{"compound": "ordered Ba₃Hf₀.₅Ti₁.₅O₇", "space_group": "Amm2", "method": "MACE-MPA-0+D3(BJ) (machine-learned potential)", "remark": "without LO-TO splitting", "highest zone-center phonon frequency [cm-1]": 763}
{"compound": "CrRh", "space_group": "Pm-3m", "method": "MACE-MPA-0 (machine-learned potential)", "remark": "without LO-TO splitting", "highest zone-center phonon frequency [cm-1]": 169}
{"compound": "La4Tl3", "space_group": "R-3", "method": "r²SCAN", "remark": "without LO-TO splitting", "highest zone-center phonon frequency [cm-1]": 104}
{"compound": "GeInPt₅", "space_group": "P4/mmm", "method": "HSE06", "remark": "without LO-TO splitting", "highest zone-center phonon frequency [cm-1]": 245}
{"compound": "ordered Cd₀.₂Zn₀.₈S₀.₄Te₀.₆", "space_group": "Cm", "method": "PET-OMAD-S (machine-learned potential)", "remark": "without LO-TO splitting", "highest zone-center phonon frequency [cm-1]": 309}
{"compound": "Nb₅Ta₄", "space_group": "P3̄m1", "method": "HSE06", "remark": "without LO-TO splitting", "highest zone-center phonon frequency [cm-1]": 199}
{"compound": "RbTmSe2", "space_group": "R-3m", "method": "SevenNet-l3i5 (machine-learned potential)", "remark": "without LO-TO splitting", "highest zone-center phonon frequency [cm-1]": 163}
{"compound": "C₅Si₂Ti₂V", "space_group": "P3m1", "method": "PBEsol", "remark": "without LO-TO splitting", "highest zone-center phonon frequency [cm-1]": 791}
{"compound": "AgLiP₂Sr₂", "space_group": "P6̄m2", "method": "AM05", "remark": "without LO-TO splitting", "highest zone-center phonon frequency [cm-1]": 407}
{"compound": "Ag₇Ni₂Sn₃", "space_group": "P3m1", "method": "PET-OMat-S (machine-learned potential)", "remark": "without LO-TO splitting", "highest zone-center phonon frequency [cm-1]": 225}
{"compound": "Co₄Mn₃", "space_group": "I4mm", "method": "MEAM (force field)", "remark": "without LO-TO splitting", "highest zone-center phonon frequency [cm-1]": 244}
{"compound": "Co₂Fe₃Mn", "space_group": "P3̄m1", "method": "MACE-MPA-0 (machine-learned potential)", "remark": "without LO-TO splitting", "highest zone-center phonon frequency [cm-1]": 255}
{"compound": "AgAlZr", "space_group": "P6̄2m", "method": "HSE06", "remark": "without LO-TO splitting", "highest zone-center phonon frequency [cm-1]": 318}
{"compound": "GeS₂Se₂Zn₃", "space_group": "Cmmm", "method": "PET-OMat-S (machine-learned potential)", "remark": "without LO-TO splitting", "highest zone-center phonon frequency [cm-1]": 218}
{"compound": "HfTi3C2N2", "space_group": "R-3m", "method": "r²SCAN", "remark": "without LO-TO splitting", "highest zone-center phonon frequency [cm-1]": 706}
{"compound": "IrMo₃Ta₄", "space_group": "Pmmm", "method": "PBEsol", "remark": "without LO-TO splitting", "highest zone-center phonon frequency [cm-1]": 247}
{"compound": "Co₄Pt₅", "space_group": "I4/mmm", "method": "PET-OMat-S (machine-learned potential)", "remark": "without LO-TO splitting", "highest zone-center phonon frequency [cm-1]": 202}
{"compound": "MgLa3S", "space_group": "Pmmm", "method": "SevenNet-0 (machine-learned potential)", "remark": "doubtful: it relaxed to a cell whose proportions differ from the given one's by over 8%; without LO-TO splitting", "highest zone-center phonon frequency [cm-1]": 244}
{"compound": "ordered Nb₀.₇₅Ta₀.₂₅Ru", "space_group": "P4/mmm", "method": "MACE-MPA-0 (machine-learned potential)", "remark": "without LO-TO splitting", "highest zone-center phonon frequency [cm-1]": 201}
{"compound": "B4P3As", "space_group": "R3m", "method": "LDA", "remark": "without LO-TO splitting", "highest zone-center phonon frequency [cm-1]": 817}
{"compound": "Mn2Fe2PtNi3", "space_group": "I4mm", "method": "PET-OMat-S (machine-learned potential)", "remark": "without LO-TO splitting", "highest zone-center phonon frequency [cm-1]": 290}
{"compound": "ordered Mg₀.₂Hg₀.₈S₀.₆Se₀.₄", "space_group": "R3m", "method": "MACE-MPA-0 (machine-learned potential)", "remark": "without LO-TO splitting", "highest zone-center phonon frequency [cm-1]": 311}
{"compound": "C₂GaNb₄", "space_group": "R3̄m", "method": "PET-MAD-S 1.6 (machine-learned potential)", "remark": "without LO-TO splitting", "highest zone-center phonon frequency [cm-1]": 610}
{"compound": "WMoS3Se", "system": "sheet, +1% uniaxial strain in its plane, at right angles to a shortest lattice vector", "method": "PBEsol", "remark": "without LO-TO splitting", "highest zone-center phonon frequency [cm-1]": 442}